| crystal | space group | theory | remark | net magnetic moment [μB/atom] |
|---|---|---|---|---|
| Zr-Ni-Bi compound Zr₆NiBi₂ | P-62m, #189 | r²SCAN | - | 0.00 |
| yttrium zirconium nitride YZr₅N₆ | C2/m, #12 | r²SCAN | - | 0.00 |
| zirconium nickel silicide ZrNiSi₂ | Cmcm, #63 | r²SCAN | - | 0.00 |
| spinel zinc indate | - | HSE | - | 0.00 |
| La-Co-Al compound La₁₂Co₆Al | Im-3, #204 | r²SCAN | the magnetic order is undecided | 0.04 |
| K₃NaP₂O₆F₂ | P-3m1, #164 | r²SCAN | - | 0.00 |
| calcium gold silicide Ca₂AuSi₂ | C2/m, #12 | r²SCAN | - | 0.00 |
| Ho4AlS2 | Cmcm | r2SCAN+rVV10 | 4f moments left out | 0.00 |
| W-Ni compound WNi₂ | Immm, #71 | r²SCAN | - | 0.00 |
| chervetite (lead(II) pyrovanadate) | - | r2SCAN+U+rVV10 | - | 0.00 |
| ordered Mg₃.₇₅Hg₀.₂₅In | P4/mmm, #123 | r²SCAN | - | 0.00 |
| zirconium titanium nitride Zr₂TiN | Immm, #71 | r²SCAN | - | 0.00 |